Calculated properties

With DFT-r2SCAN, we obtain for the Sc-Ru-In compound ScRuIn (space group I4mm, no. 107) a net moment of 0.00 μB per atom. With DFT-HSE06, we obtain for silver zinc gallium sulfide (AgZn₂GaS₄) (space group I-42m, no. 121) a net moment of 0.00 μB per atom. Calculations on thorium niobium nitride (ThNbN₃) (space group Cmcm, no. 63) with DFT-r2SCAN yield a net moment of 0.00 μB per atom. Calculations on the Ca-Ga compound CaGa (space group R-3m, no. 166) with DFT-r2SCAN (remark: the magnetic order is undecided) yield a net moment of 0.04 μB per atom. With DFT-r2SCAN, we obtain for the Ti-Nb-Sn compound Ti₃Nb₃Sn₂ (space group R32, no. 155) (remark: the magnetic order is undecided) a net moment of 0.22 μB per atom. With r²SCAN+rVV10, we obtain for Pd2Te (space group Pnma) a net moment of 0.00 μB per atom. Calculations on Li3Ce4O4S4 (space group I-42m) with DFT-r2SCAN (remark: the magnetic order is undecided) yield a net moment of 0.00 μB per atom. Calculations on the Sr-Au-Ga compound SrAuGa (space group P2₁3, no. 198) with r²SCAN+rVV10 yield a net moment of 0.00 μB per atom. With DFT-PBEsol, we obtain for titanium indium nitride (Ti₂In₂N) (space group R-3m, no. 166) a net moment of 0.00 μB per atom. Calculations on rubidium cadmium oxide (Rb₂CdO₂) (space group Pbcn, no. 60) with DFT-r2SCAN yield a net moment of 0.00 μB per atom. With DFT-r2SCAN, we obtain for Pd8Ga2Te (space group Imma) a net moment of 0.00 μB per atom. Calculations on the Nb-Ni-Os compound NbNiOs (space group Cmcm, no. 63) with r²SCAN+rVV10 yield a net moment of 0.00 μB per atom. Calculations on Cs4TlI5 (space group I4) with r²SCAN+rVV10 yield a net moment of 0.00 μB per atom. Calculations on strontium silver arsenide (SrAg₃As₂) (space group C2/m, no. 12) with r²SCAN+rVV10 yield a net moment of 0.00 μB per atom. With DFT-r2SCAN, we obtain for gallium vanadium oxide (Ga₃VO₇) (space group R3m, no. 160) a net moment of 0.00 μB per atom. With DFT-r2SCAN, we obtain for Fe3Ni6Ga (space group Cmmm) a net moment of 1.20 μB per atom. Calculations on the Li-Pd-Pb compound LiPdPb₄ (space group I4/mcm, no. 140) with r²SCAN+rVV10 yield a net moment of 0.00 μB per atom. Calculations on V3O7(OH) (space group P21/m) with r²SCAN+rVV10 yield a net moment of 0.00 μB per atom. With DFT-r2SCAN, we obtain for tantalum niobium carbide (Ta₂NbC₃) (space group Immm, no. 71) a net moment of 0.00 μB per atom. With r²SCAN+rVV10, we obtain for strontium lead sulfide (SrPb₃S₄) (space group Cmmm, no. 65) a net moment of 0.00 μB per atom. Calculations on cesium gold chloride (Cs₄AuCl₃) (space group Cmmm, no. 65) with r²SCAN+rVV10 yield a net moment of 0.00 μB per atom. Calculations on ordered CuIn₀.₅Al₀.₅Se₂ (space group I-4, no. 82) with DFT-r2SCAN yield a net moment of 0.00 μB per atom. Calculations on the Sr-La-Pt compound SrLaPt (space group Pnma, no. 62) with r²SCAN+rVV10 yield a net moment of 0.00 μB per atom. Calculations on AgBSe₂ (space group Cc, no. 9) with r²SCAN+rVV10 yield a net moment of 0.00 μB per atom.